Q: What does DFT-HSE06 give for VTaB4 (P6/mmm) (remark: doubtful: it includes the strain energy of another functional's geometry)?
A: The formation enthalpy is -0.76 eV/atom.

Q: What does DFT-PBEsol give for Tl4H3F (I4/mmm)?
A: The formation enthalpy is -0.06 eV/atom.

Q: What does MACE-MPA-0 (machine-learned potential) give for CaCo2SiGa (I4mm)?
A: The formation enthalpy is -0.45 eV/atom.

Q: What does DFT-r2SCAN give for Zn4SeS2Te (I-4)?
A: The formation enthalpy is -0.82 eV/atom.